First-principles data

crystal; space group; system; theory; Ge acceptor binding energy measured from the VBM [eV]; deepest defect level measured from the nearest band edge [eV]
BeAlAsTe; Pca2₁; germanium-for-arsenic substitution (GeAs); r2SCAN, against HSE06's band edges; 0.31; 0.31